{"formula": "BaGe7P12", "sg": "R-3", "case": "at 300 K", "xc": "r²SCAN", "phononic part of the thermal conductivity [W/m-K]": 3.5, "lattice thermal conductivity κl in the absence of isotopic disorder [W/m-K]": 3.6, "lattice thermal conductivity including grain-boundary scattering (100 nm grains) [W/m-K]": 2.2, "thermal diffusivity α (lattice only) [mm²/s]": 2.1, "ρc_v [MJ/(m³ K)]": 1.66, "anharmonic phonon line width in % of frequency (heat-capacity-weighted average)": 1.1}
{"formula": "Ba2YFeO6", "sg": "Fm-3m", "case": "at 600 K", "xc": "r2SCAN+U", "phononic part of the thermal conductivity [W/m-K]": 3.7, "lattice thermal conductivity κl in the absence of isotopic disorder [W/m-K]": 3.7, "lattice thermal conductivity including grain-boundary scattering (100 nm grains) [W/m-K]": 2.9, "thermal diffusivity α (lattice only) [mm²/s]": 1.3, "ρc_v [MJ/(m³ K)]": 2.85, "anharmonic phonon line width in % of frequency (heat-capacity-weighted average)": 3.8}